Computed values

r2SCAN+rVV10 predicts that P-3m1 HfS2(0001) on F-43m BeTe(110) has a work of separation of 0.198 J/m², a shortest distance across of 3.54 Å and an interface dipole of 0.170 eV.
r²SCAN gives Co$_{3}$Si (space group Fm$\bar{3}$m) a volume of 10.6 Å³/atom.
r2SCAN+rVV10 predicts that monolayer WS2 on Ta2Se has a unrelaxed work of separation of 0.346 J/m², a spacing of 3.30 Å, a work function of the contact of 3.76 eV and a change of vacuum level on adding the sheet of 0.315 eV.
r2SCAN+rVV10 with HSE06 band edges predicts that P63/mmc NbSe2(0001) on I222 Ag2BaSnS4(001) (remark: this method failed a lab check: a barrier's change between two metals on one substrate) has an electron barrier of 1.14 eV and a hole barrier of 0.179 eV.
r2SCAN+rVV10 with HSE06 band edges predicts that P41212 SiO2(101) on R-3m B(10-11), fit 3 has a valence offset (film less substrate) of -5.72 eV and a conduction offset (film less substrate) of -0.222 eV.
r2SCAN+rVV10 gives a film of RuAl(100) on La$_{4}$O$_{4}$Se$_{3}$(100) a shortest distance across of 2.05 Å and an interface dipole of 0.803 eV.
r2SCAN+rVV10 with HSE06 band edges gives Fm-3m CaO(100) on R3m GeTe(11-20) a valence offset (film less substrate) of -2.11 eV and a conduction offset (film less substrate) of 2.49 eV.
r2SCAN+rVV10 gives a film of NbB$_{2}$(10$\bar{1}$1) on NbSb$_{2}$(20$\bar{1}$) a work of separation of 1.68 J/m², a shortest distance across of 2.25 Å and a contact potential of -0.401 eV.
r²SCAN gives V in Cu at 700 K a free energy of segregation to grain boundaries of -0.327 eV, a segregation energy at the deepest site of -0.405 eV and a volume added per dissolved atom of 3.91 Å³.
r2SCAN with hybrid band edges predicts that a-Y$_{0.8}$P$_{0.2}$O$_{1.7}$ in contact with 4H-SiC (remark: a learned potential made the glass) has a hole barrier of 2.27 eV.
r2SCAN+rVV10 with HSE06 band edges predicts that MgSb$_{2}$O$_{6}$(001)/LaNbO$_{4}$(110) has a valence offset (film less substrate) of -0.403 eV and a conduction offset (film less substrate) of -2.39 eV.
r2SCAN+rVV10 gives Pbcm PbO(100) on P63/mmc MoS2(0001) a work of separation of 0.353 J/m², a shortest distance across of 3.61 Å and an interface dipole of -0.337 eV.